Calculated properties

* H interstitial in an Pt(111)/amorphous ZrO2/Pt(111) stack, 7.8 Å from the electrode's outer plane at interface 2, in the amorphous ZrO2, 9.9×10¹³ per cm²: LAK (remark: one site in one model; run without spin) charge state at the electrode's Fermi level 1 e, number of Bader electrons that the electrode gains from the defect 0.41, Bader charge of the H atom 0.61 e
* aqueous-phase reaction between H2O2 and GeF3(SiH3) forming H2O and GeF3(OSiH3), undissociated molecules at 1 mol/L in pure water, no explicit solvent: ωB97M-V/SMD//B3LYP-D4 (remark: checked against only a few measurements) Gibbs energy of reaction at 25 °C -400.3 kJ/mol, electronic energy of reaction -414.6 kJ/mol
* sinoite (Si2N2O), B on the Si site (B_Si), charge +1, spin 1, about C1 symmetry, nucleus: Si with 1 O at 1.61 Å and 3 N at 1.70 to 1.82 Å, 3.4 Å from the atom with the most spin, mean of 2 alike: PBEsol on HSE06 geometries net spin on the atom (in its Voronoi cell) -0.002 electrons
* periclase (MgO), B on the Mg site (B_Mg), charge -1, B relaxed off the site, no free-carrier scattering, 1e20 defects/cm³: HSE06 (partly with r2SCAN force constants) + T-matrix and Boltzmann transport (remark: the same calculation in r2SCAN missed its lab check on dopants that give free carriers) mean phonon-defect scattering rate from the mass change alone (2 THz) 0.027 ns⁻¹, mean phonon-defect scattering rate from the mass change alone (3 THz) 0.14 ns⁻¹, mean phonon-defect scattering rate from the mass change alone (4 THz) 0.43 ns⁻¹, mean phonon-defect scattering rate from the mass change alone (6 THz) 2.2 ns⁻¹, mean phonon-defect scattering rate from the mass change alone (8 THz) 9.2 ns⁻¹, mean phonon-defect scattering rate from the mass change alone (12 THz) 15 ns⁻¹
* MoP (molybdenum phosphide) in #187, freestanding 0.8 nm (0001) film, 5 atomic layers, both faces Mo-terminated, 300 K, current along [1-100]: r2SCAN (remark: not checked against measurements; magnetic here, unlike the bulk, perhaps spuriously; functionals differ widely on its moments) ballistic conductance per width (Fermi level shifted by -0.2 eV) 9.46 G₀/nm, ballistic conductance per width (Fermi level shifted by -0.1 eV) 8.98 G₀/nm, ballistic conductance per width (Fermi level shifted by +0.1 eV) 6.59 G₀/nm, ballistic conductance per width (Fermi level shifted by +0.2 eV) 7.48 G₀/nm
* added Ir atom in a-Al2O3, charge +3, mean over cells' lowest sites: r2SCAN (remark: this method missed its lab check; a learned potential made the glass) distance from Ir to its nearest atom 1.97 Å
* 1L-MoS2 after S → 2 O exchange at 5.7 S sites per nm², 1.40 nm² cell: r2SCAN+rVV10 (remark: a rebuilt layer, which a real surface needn't reach) number of broken back bonds in the cell 6
* InGaZnO4 (indium gallium zinc oxide) in #10, Fe on the Ga site (Fe_Ga), Ga and Zn ordered in rows, charge +1, spin 2, about Cs symmetry, nucleus: Fe with 5 O at 1.81 to 1.98 Å, part of the defect and with the most spin: HSE06 (remark: transition-metal guests' couplings missed their lab check; the orbital term is left out, and may be large) isotropic ⁵⁷Fe hyperfine coupling a -17.0 MHz, axial ⁵⁷Fe hyperfine coupling b (A∥ = a + 2b) -3.57 MHz
* gaseous NCl, name: nitrogen monochloride: ωB97X-D3(BJ) zero-point energy 0.054 eV, harmonic wavenumber 870 cm-1
* 180° wall with an (010) wall plane in the polar o-phase (Pca2_1) of ZrO2, with the tetragonal pattern reversed and the polar layers in register, which is locally Pbca, strained across the polar axis by -1.5% along a and 0% along b: r2SCAN+rVV10 (remark: not checked against measurements) calculated band gap (of a single domain, on the supercell's k-mesh) 4.43 eV, calculated band gap (with the walls, on the supercell's k-mesh) 4.35 eV, valence band edge relative to a single domain's -0.01 eV, conduction band edge relative to a single domain's -0.08 eV
* interstitial H in amorphous Ga-Zn oxide (Ga:Zn = 5:1), 174-atom sample no. 7, Fermi level at the conduction band minimum, against ½H2: HSE06 (relaxed in HSE06) (remark: a learned potential made the glass; not checked against measurements) formation energy at the most stable site (charge +1) -0.02 eV, formation energy at the most stable site (charge -1, counting only the hydride at -1) 0.51 eV
* wurtzite GaN, Pt on the Ga site (Pt_Ga), net spin 2 μB at charge +1 and 3 μB at charge 0: HISS (remark: such values missed their lab check) emission width at 0 K (electron capture at charge +1) 0.44 eV, emission width at 0 K (hole capture at charge 0) 0.40 eV
* gaseous FeCpEt(CO), name: carbonyl(cyclopentadienyl)(ethyl)iron: ωB97M-V//ωB97X-D3(BJ) (remark: a ground state's spin is unsure) electronic energy of the triplet relative to the singlet 0.06 eV
* free-standing HfO2 slab (parent phase: polar orthorhombic Pca21, orientation: (001), cation layers: 8), polar axis c, with 1 × (OH⁻ added on the positive face and H⁺ added on the negative face) per 26 Å² cell: r2SCAN+rVV10 (remark: not checked against measurements) surface stress along the cell's 5.01 Å edge (positive if tensile) 2.08 N/m, surface stress perpendicular to the cell's 5.01 Å edge (positive if tensile) -0.44 N/m, magnitude of the shear surface stress along the cell's 5.01 Å edge 2.67 N/m
* wz-Ga0.75Sc0.25N with a cation-site Gd concentration of 16.7%, stress-free, one quasi-random Ga28Sc12Gd8N48 cell, lowest unconstrained path found for polarization reversal in 48 formula units: r2SCAN (remark: not checked against measurements) switching barrier 56.8 meV per formula unit
* beta-Ga2O3, Li–vacancy defect pair (Li_Ga–V_O), in its lowest form at each charge: r2SCAN (remark: not checked against measurements) transition level above valence band (+1/0) 0.24 eV, pressure coefficient of the transition level's height above the valence band (+1/0) -8 meV/GPa, pressure coefficient of the transition level's depth below the conduction band (+1/0) 53 meV/GPa
* CuAu-I ordered InGaAs2 in P-4m2, vacancy of In, an ordered alloy, in its lowest form at each charge: HSE06 (remark: not checked against measurements) change in formation energy at a hydrostatic volume change of -1.5% (charge -2, Fermi level at the valence band top) -170 meV, change in formation energy at a hydrostatic volume change of +1.5% (charge -2, Fermi level at the valence band top) 147 meV, change in formation energy at -2% biaxial strain in the (001) plane (charge -2, Fermi level at the valence band top) -557 meV, change in formation energy at -1% strain under uniaxial stress along [100] of the tetragonal cell in the most favourable orientation (charge -2, Fermi level at the valence band top) -248 meV, change in formation energy at +1% strain under uniaxial stress along [100] of the tetragonal cell in the most favourable orientation (charge -2, Fermi level at the valence band top) 4 meV
* the aqueous oxidation of the Ge-Si bond of Ge(SiH3)(OH)2-SiH3 (a cluster model of SiGe) by ClO⁻, 3 further explicit waters, etchant at 1 mol/L, multistep oxidation: LC-ωPBE-D3(BJ)/SMD//B3LYP-D4 (remark: this method missed its lab check; the change with temperature is unreliable; ωB97M-V's barriers for Ge and SiGe are far above those from measured etch rates) log10 of the Eyring rate per bond in s⁻¹ (80 °C, 1 mol/L of etchant) 1.8
* diamond cubic Si, substitutional Te (Te_Si), charge +1, 1 unpaired electron: PBEsol (remark: from a small supercell, whose images affect the defect strongly; sensitive to a small gap between the defect's levels) on-site force constant of Te (softest direction) 8.1 eV/Å², on-site force constant of Te (intermediate direction) 8.1 eV/Å², on-site force constant of Te (stiffest direction) 8.8 eV/Å²
* Ir(CH3C(O)CC(CH3)O)(CO)2 adsorbed on Ir(111) precovered with 5.6 CO per nm², 1.61 nm² cell: rev-vdW-DF2 shortest bond from adsorbate Ir to surface Ir 2.60 Å, shortest bond from adsorbate C to surface Ir 2.12 Å, shortest bond from adsorbate O to surface Ir 2.08 Å, longest C-C bond length within the adsorbate 1.50 Å, Ir-O bond length within the adsorbate 2.17 Å, longest C-O bond length within the adsorbate 1.28 Å
* Si0.5Ge0.5(100)-(2×1) surface, each dimer atom capped by one Cl, etch step (*Si)2(*SiCl)GeCl + Cl2(g) → (*Si)2GeCl2 + *SiCl2 (Cl2 breaking the Ge-Si dimer bond), at a site where one Ge atom starts bonded to Cl at 2.16, Si at 2.40, Si at 2.41, Si at 2.46 Å, 1.22 nm² cell: transition-state theory on RPBE//r2SCAN+rVV10 (remark: r2SCAN+rVV10 missed its lab check on barriers; a lower path may exist; one random arrangement of the alloy) log10 of the rate of crossing the barrier in s⁻¹ (from the gas at 1 Torr, per free site, 25 °C) -31.2, log10 of the rate of crossing the barrier in s⁻¹ (from the gas at 1 Torr, per free site, 250 °C) -16.9, log10 of the rate of crossing the barrier in s⁻¹ (from the gas at 1 Torr, per free site, 600 °C) -9.2
* hydroxylated α-cristobalite SiO2(101) (single silanols, 4.9 OH/nm²), N atom (in C6H21HfN3O4Ta; bonded to 2 C and Hf; one of 3 alike) of the adsorbed product of the step Ta-O-H* + Hf(NMe2)4 → Ta-O-Hf(NMe2)3* + HNMe2 (earlier: TaCl5 binds at O-H and loses Cl as HCl, then H2O replaces the grafted group's Cl with OH, releasing HCl (four times)), coverage 0.61 per nm²: r2SCAN+rVV10 (remark: the product may have lower forms) bond length N-C 1.45 Å, bond length N-Hf 2.01 Å, height above the adsorbate-free surface's top heavy atom 2.7 Å
* the aqueous reaction HF + SiH(OH)(GeH3)2 → SiHF(OH)(GeH3) + GeH4, undissociated molecules at 1 mol/L in pure water, no explicit solvent: r2SCAN-D4/SMD//B3LYP-D4 (remark: checked against only a few measurements; the continuum hydrates HF too weakly) Gibbs energy of reaction at 25 °C -126.0 kJ/mol
* α-Al2O3 in #167, Mg–H defect pair (Mg_Al–H_i), charge +2, spin 1, about C1 symmetry, nucleus: O with 4 Al at 1.88 to 2.03 Å, 4.47 Å from the atom with the most spin: DD-PBE0 on HSE06 geometries isotropic ¹⁷O hyperfine coupling a -12.5 MHz, axial ¹⁷O hyperfine coupling b (A∥ = a + 2b) -11.8 MHz, quadrupole coupling eQVzz/h of ¹⁷O -0.93 MHz, net spin on the atom (in its Voronoi cell) 0.133 electrons